Computed values

Crystal & Space group & observed & Functional & Bandgap calculated with spin–orbit coupling (SOC) [eV] \\
\hline
HfNi2Sc3 & Pmc21, #26 & - & DFT (r2SCAN) & 0.00 \\
HfV6Sn6 & P6/mmm & - & DFT (r2SCAN) & 0.00 \\
AgAu4Pd2Pt & P4/mmm, #123 & - & DFT (r2SCAN) & 0.00 \\
AgLa2Sn & P4/mmm, #123 & - & DFT (r2SCAN) & 0.00 \\
La2MgPd4Sn3 & P-4m2, #115 & - & DFT (r2SCAN) & 0.00 \\
Co2In4SnZr4 & P2/m, #10 & - & DFT (r2SCAN) & 0.00 \\
Au4Bi3Sb & Pm-3m, #221 & - & hybrid DFT (HSE06) & 0.00 \\
Bi2GaIn8 & C2/m, #12 & - & DFT (r2SCAN) & 0.00 \\
AlAu2 & Pnma, #62 & AlAu2 (phase not stated): band gap 0 eV (metallic, no gap) & DFT (r2SCAN) & 0.00 \\
CuPd6Te & C2/m, #12 & - & DFT (r2SCAN) & 0.00 \\
Ge4In2Sr3Zn2 & P-3m1, #164 & - & hybrid DFT (HSE06) & 0.00 \\
LaNi4Au8 & I4/mmm & - & DFT (r2SCAN) & 0.00 \\
AlCr2Te6Tl2 & C2/m, #12 & - & r2SCAN+rVV10 & 0.00 \\
MoSe6Ta2 & C2/m, #12 & - & hybrid DFT (HSE06) & 0.00 \\
FeHfRhZr & F-43m, #216 & - & DFT (r2SCAN) & 0.00 \\
B2HfMg2Rh5 & P4/mbm, #127 & - & DFT (r2SCAN) & 0.00 \\
BaHfBi2 & R-3m & - & hybrid DFT (HSE06) & 0.00 \\
Sr6PdAu2N & P21/c & - & DFT (r2SCAN) & 0.00 \\
CrVW2 & P4/mmm, #123 & - & DFT (r2SCAN) & 0.00 \\
PtCu4Au & Immm & - & DFT (r2SCAN) & 0.00 \\
MgPt8Rh2 & C2/m, #12 & - & DFT (r2SCAN) & 0.00 \\
I2SSc2 & R-3m, #166 & - & r2SCAN+rVV10 & 0.00 \\
Sn2V & I4/mcm, #140 & - & DFT (r2SCAN) & 0.00 \\
Pd2Se3Ta & P21/m, #11 & - & r2SCAN+rVV10 & 0.00 \\